Computed values

bare (111) face of copper, reaction [C2F3O2]* + HfCl4 → Cl* + [C2F3O2]HfCl3* at a full inhibitor layer of CF3COOH (bound by CF3COOH → C2O2F3* + ½ H2; 6.1 per nm²), less one molecule per cell,, simulation cell cross-section 1.48 nm²
functional: r2SCAN+rVV10
transition-state Bader charge of the reacting Cu atom: 0.12 e
transition-state Bader charge of the reacting O atom: -1.27 e
transition-state Bader charge of the reacting Hf atom: 2.51 e
transition-state Bader charge of the reacting Cl atom: -0.57 e